{"formula": "tungstenite (tungsten disulphide)", "sg": "P6₃/mmc, #194", "case": "nitrogen-niobium pair (NS–NbW), 2H polytype, at the measured lattice, charge 0, Cs symmetry, local vibrational mode: the highest of 5", "xc": "DFT (r2SCAN)", "fractional contribution of the defect's nitrogen atom to the kinetic energy of the mode": 0.92, "polar angle θ of the displacement relative to c (defect N) [°]": 28}
{"formula": "niobium disilicide", "sg": "P6₂22, #180", "case": "added Sn atom, on a Si site, having kicked out the Si atom", "xc": "DFT (r2SCAN)", "magnetic moment on the Sn atom [μB]": 0, "relaxation volume [Å³]": 26.5, "minimum Sn-Si distance [Å]": 2.68, "minimum Sn-Nb distance [Å]": 2.71}
{"formula": "H-decorated V_Ga near the Al₂SiO₅/GaN(0001) interface", "case": "3.5 Å from the Al₂SiO₅/Ga-face GaN(0001) interface (interface 1), on the GaN side", "xc": "hybrid DFT (HSE06)", "remark": "one site in one model; this method missed its lab check", "isotropic 14N hyperfine parameter at the most spin-polarized atom in charge state -1 [MHz]": 36.5}
{"formula": "clean GaAs(110)", "case": "reaction Zn(C2H5)2(g) → ZnC2H5* + C2H5* (dissociative adsorption; ZnC2H5 goes to the As atom and C2H5 to the Ga atom) at two top atoms that face each other across a trough (bare Ga and bare As), 1.35 nm² cell", "xc": "rev-vdW-DF2//r2SCAN+rVV10", "remark": "not checked against measurements", "adsorption energy prior to reaction, negative for binding [eV]": -0.71, "ΔE_rxn from the separated reactants to the product [eV]": -0.83}
{"formula": "BN", "sg": "F-43m", "case": "Br on N's site, in the growth that favours it most, with chemical potentials relative to the elements of -1.08 eV for Br and -2.63 eV for N", "xc": "r2SCAN with HSE06 band edges", "remark": "not converged with the cell's size; the defect may not keep this charge in a larger cell; not checked against measurements", "formation energy in the -2 charge state with the Fermi level at the valence band maximum [eV]": 26.64}
{"formula": "wz-AlN:Mg,Ge with 4.17% Mg and 4.17% Ge as percentages of all cation sites", "case": "zero stress, single Al₄₄Mg₂Ge₂N₄₈ SQS, homogeneous polarization switching via the nonpolar h-BN-like phase", "xc": "DFT (LDA)", "remark": "not checked against measurements", "barrier height for polarization switching [meV per formula unit]": 201.1, "ΔE between final and initial polarization states, E_final − E_initial, with dopants kept on their original sites [meV per formula unit]": 1.5, "c-axis spontaneous polarization, half the polarization change on switching [μC/cm²]": 135.5}
{"formula": "4H-SiC", "sg": "P63mc", "case": "Hg on Si's site, 4H polytype, charge -1, spin 1/2, on the hexagonal site of Si, about C1 symmetry, nucleus: C with 3 Si at 1.82 to 1.85 Å and 1 Hg at 2.17 Å, 3.51 Å from the atom with the most spin", "xc": "DD-PBE0 on HSE06 geometries", "¹³C Fermi contact term a [MHz]": 14.7, "dipolar ¹³C hyperfine coupling constant T (A∥ = a_iso + 2T) [MHz]": 18.9, "atomic spin population (Voronoi partitioning) [electrons]": 0.188}
{"formula": "rhodium silicide", "sg": "Pnma, #62", "case": "V_Rh–Ar complex", "xc": "PBEsol on rescaled r2SCAN geometries", "remark": "not checked against measurements; the small cell strains the interstitial, raising its energy", "log₁₀ cv for 50% Ar trapping at 100 °C (cv in vacancies per host atom)": -49.1, "log₁₀ cv for 50% Ar trapping at 400 °C (cv in vacancies per host atom)": -27.4, "log₁₀ cv for 50% Ar trapping at 800 °C (cv in vacancies per host atom)": -17.3}